Calculated properties

gaseous V(NEtMe)3, name: tris(ethylmethylamido)vanadium
functional: G0W0@ωB97X-D3(BJ)//ωB97X-D3(BJ)
remark: not checked against measurements
binding energy of occupied level 19 (counted from the highest, with levels of like energy grouped): 15.0 eV
binding energy of occupied level 20 (counted from the highest, with levels of like energy grouped): 15.3 eV
binding energy of occupied level 21 (counted from the highest, with levels of like energy grouped): 15.6 eV
binding energy of occupied level 22 (counted from the highest, with levels of like energy grouped): 15.8 eV
binding energy of occupied level 23 (counted from the highest, with levels of like energy grouped): 19.0 eV
binding energy of occupied level 24 (counted from the highest, with levels of like energy grouped): 21.1 eV

gaseous CuCp(SMe2), name: (cyclopentadienyl)(dimethyl sulfide)copper
functional: G0W0@ωB97X-D3(BJ)//ωB97X-D3(BJ)
remark: not checked against measurements
binding energy of occupied level 19 (counted from the highest, with levels of like energy grouped): 25.8 eV
binding energy of occupied level 20 (counted from the highest, with levels of like energy grouped): 25.9 eV

gaseous SeO2Br, name: bromodioxoselenium
functional: G0W0@ωB97X-D3(BJ)//ωB97X-D3(BJ)
remark: not checked against measurements
binding energy of occupied level 19 (counted from the highest, with levels of like energy grouped): 30.9 eV
binding energy of occupied level 20 (counted from the highest, with levels of like energy grouped): 32.8 eV

gaseous Ru(iPrCp), name: (isopropylcyclopentadienyl)ruthenium
functional: G0W0@ωB97X-D3(BJ)//ωB97X-D3(BJ)
remark: not checked against measurements
binding energy of occupied level 19 (counted from the highest, with levels of like energy grouped): 15.3 eV
binding energy of occupied level 20 (counted from the highest, with levels of like energy grouped): 16.5 eV
binding energy of occupied level 21 (counted from the highest, with levels of like energy grouped): 17.3 eV
binding energy of occupied level 22 (counted from the highest, with levels of like energy grouped): 17.7 eV
binding energy of occupied level 23 (counted from the highest, with levels of like energy grouped): 19.4 eV
binding energy of occupied level 24 (counted from the highest, with levels of like energy grouped): 22.1 eV